DFT results

r2SCAN+rVV10 run on C₉H₁₉Cl₂N₃O₅Pt [P-1] finished: volume = 9 Å³ per atom
r2SCAN+rVV10 run on C₆H₅N₅ [P-1] finished: nearest neighbours (C–H) = 1.08 Å, nearest neighbours (C–N) = 1.30 Å
DFT-r2SCAN run on Ag3 B5 Pt9 [P-62m] finished: plasma frequency = 3.66 eV, rms Fermi velocity = 5.68 ×10⁵ m/s, resistivity times mean free path = 22.0 ×10⁻¹⁶ Ω m², lowest plasma frequency = 2.38 eV, highest plasma frequency = 5.37 eV, resistivity times mean free path along best axis = 10.2 ×10⁻¹⁶ Ω m²
DFT-HSE06 run on KSn4(PO4)3 [R3c] finished: calculated band gap = 4.8 eV
DFT-HSE06 run on Ca2AgZnF8 [P-1] finished: calculated band gap = 3.0 eV
r2SCAN+rVV10 run on Br5 K2 Rh1 [Cmcm] finished: electrons per atom (filled shells, K 3p) = 6.0, band centre from the valence band top (filled shells, K 3p) = -12.46 eV, electrons per atom (filled shells, Rh 4d) = 7.8, band centre from the valence band top (filled shells, Rh 4d) = -1.89 eV, electrons per atom (filled shells, Br 4p) = 5.4, band centre from the valence band top (filled shells, Br 4p) = -2.01 eV
DFT-r2SCAN run on ordered Zr₁.₅Ti₀.₅Zn [P4/mmm] finished: bulk modulus = 105 GPa
DFT-r2SCAN run on Ga1 Ge1 La1 Rh2 [I4mm] finished: states at the Fermi level per eV per atom of its element (La 5d) = 0.87, states at the Fermi level per eV per atom of its element (La 4f) = 0.079, states at the Fermi level per eV per atom of its element (Rh 4d) = 0.36, states at the Fermi level per eV per atom of its element (Ga 4s) = 0.040, states at the Fermi level per eV per atom of its element (Ga 4p) = 0.30, states at the Fermi level per eV per atom of its element (Ge 4s) = 0.029